Sc<sub>3</sub>CaSe<sub>4</sub> (No. 123) by r2SCAN -> absorptive part of the interband relative permittivity at 3 eV 0.91, absorptive part of the interband relative permittivity at 5 eV 7.8